When Cu5CdVO6 in Cc is calculated with PBE+U, the atomic volume is 11.8 Å³ per atom.
When NbMoCu6 in P-6m2 (at 4 GPa) is calculated with r2SCAN, the atomic volume is 12.7 Å³ per atom.